Calculated properties

Compound, Symmetry, System, Theory, Remark, Result
tetragonal Y5AgCu2, "I4/mcm, #140", -, TM, -, density of states within about 0.4 eV of the Fermi level 1.226 states/eV per atom
(100) tetragonal NaLiTe surface, "P4/nmm, #129", 13.4-Å-thick slab, HSE, -, computed smallest direct gap 2.779 eV
rhombohedral Ba3SrPt3, "R-3, #148", "neutral missing Sr atom, relative to the pure elements, supercell of 28 atoms", GGA-PBEsol, -, formation energy 2.45 eV
trigonal Mg6Ir2Ag, "P-3m1, #164", "Al-on-Mg substitution (next to 4 Ir and 10 Mg), sublattice concentration 1/24", OFR2, doubtful: it includes the strain energy of another functional's geometry, substitution energy -0.28 eV
HfCo6As4, P-6m2, "Bi substituting for As (9-fold site), 1 in 12", PBEsol+DMFT, -, largest lasting moment of a d shell in the paramagnet 0.255 μB; largest instantaneous moment of a d shell 1.403 μB
double perovskite Ca2FeOsO6, P21/c, -, r2SCAN+rVV10, "doubtful: the run may have ended in a false, metastable or unconverged electronic or spin state", magnetic moment 0.79 μB/atom
Nb2Mo2S7Se, Cm, -, OFR2, -, density of states within about 0.4 eV of the Fermi level 0.512 states/eV per atom
Sc5ZrRu6, C2/m, "Ta substituting for Sc (site 3 of 3), 1 in 10", DFT-LDA, doubtful: it includes the strain energy of another functional's geometry, substitution energy -0.61 eV
(010) orthorhombic TiMo surface, "Pmmn, #59", 8.9-Å-thick slab, r²SCAN, -, mean distance to the nearest neighbour 2.616 Å; distance between the film's outermost nuclei 6.767 Å; shortest distance between two atoms 2.549 Å
(11-20) rhombohedral ScIn2AlN4 surface, "R3m, #160", 7.9-Å-thick slab, HSE, "doubtful: the k-mesh, or the interpolation on it, may be too coarse", electron affinity 4.32 eV
monoclinic Ba2SiSe3S, "P2_1, #4", -, r²SCAN, doubtful, electron effective mass 0.62 m_e
β-Sr2SiO4, P21/c, "Rh substituting for Sr (17-fold site), 1 in 8", HSE, -, lattice constant a 5.630 Å; lattice constant b 7.179 Å; lattice constant c 10.93 Å; mean distance from the doped site to its nearest neighbour 2.099 Å; change in volume per atom -0.811 %
(100) monoclinic ordered Cd0.6Zn0.4S surface, "C2, #5", 13.4-Å-thick slab, HSE, -, electron affinity 4.58 eV
cubic Sr3LaFe4O12, "Im-3m, #229", "neutral La-on-Sr antisite defect, 40-atom simulation cell", GGA-PBEsol, -, density of states within about 0.4 eV of the Fermi level 0.330 states/eV per atom; net spin moment of the cell 26.59 μB; largest spin moment on one atom 2.697 μB
monoclinic YRu2CP, "C2/c, #15", -, r²SCAN, -, lattice constant a 3.779 Å; lattice constant b 10.97 Å; lattice constant c 7.025 Å
M-YTaO4, "C2/c, #15", "La-on-Y substitution, doped with 12.5% lanthanum", HSE, -, lattice constant a 7.000 Å; lattice constant b 11.03 Å; lattice constant c 5.062 Å; mean distance from the doped site to its 8 nearest neighbours 2.457 Å; change in volume per atom 1.595 %
Au6CuAl2, Fmmm, "(001) surface, 18.6 Å film", r2SCAN+SOC, -, density of states within about 0.2 eV of the Fermi level 0.286 states/eV per atom
monoclinic Mg2Ga2Al3, "C2/m, #12", -, vdW-DF-cx, doubtful: it includes the strain energy of another functional's geometry, formation energy -0.06 eV/atom
tetragonal UCu4Al8, "I4/mmm, #139", "neutral B in an interstitial position, 26-atom simulation cell", HSE, -, density of states within about 0.4 eV of the Fermi level 0.283 states/eV per atom; spin polarisation near the Fermi level 7.08 %; net spin moment of the cell 3.987 μB; largest spin moment on one atom 1.754 μB
triclinic Cd4ZnHgTe6, "P1, #1", -, GW (G0W0 from r2SCAN), -, computed band gap 1.33 eV
CdO, -, "(10-10) film, about 13 Å thick", TASK, -, ionization potential 5.42 eV
monoclinic Y6ZnSe5, "C2/m, #12", "neutral Zn-on-Se antisite defect (site 3 of 3), 36-atom simulation cell", r²SCAN, -, density of states within about 0.4 eV of the Fermi level 0.369 states/eV per atom
Au2AgSn, P4/mmm, -, TM, -, density of states within about 0.4 eV of the Fermi level 0.301 states/eV per atom
(010) orthorhombic SrMg2O3 surface, "Immm, #71", 4.1-Å-thick slab, r2SCAN+D3(BJ)-ATM, -, ionization potential 5.10 eV
(110) orthorhombic NaO surface, "Cmce, #64", 10.7-Å-thick slab, HSE, -, computed band gap 3.19 eV
cubic MnRhCoGe, "F-43m, #216", -, GGA-PBEsol, -, formation energy -0.31 eV/atom
rhombohedral La8SnSb3Te4, "R-3m, #166", "neutral B in an interstitial position, relative to the pure elements, supercell of 32 atoms", HSE, doubtful: it includes the strain energy of another functional's geometry, formation energy 2.33 eV
Ta4Nb3C7, R-3m, "Ti substituting for Ta (site 1 of 2), 8.33% Ti", r²SCAN, -, density of states within about 0.4 eV of the Fermi level 0.319 states/eV per atom
cubic Zr2CuTe4, "Fd-3m, #227", -, HSE, -, density of states within about 0.4 eV of the Fermi level 0.398 states/eV per atom
rhombohedral Ba2IrCu, "R3m, #160", "neutral Cu-on-Ir antisite defect, 28-atom simulation cell", GGA-PBEsol, -, density of states within about 0.4 eV of the Fermi level 0.705 states/eV per atom
cubic ZrCo4Pd, "F-43m, #216", "neutral Zr-on-Pd antisite defect, relative to the pure elements, supercell of 24 atoms", r²SCAN, -, formation energy -0.69 eV
beta-Ti3Au, Pm-3n, "Mo substituting for Au, 1 in 8", GGA-PBEsol, -, substitution energy 1.80 eV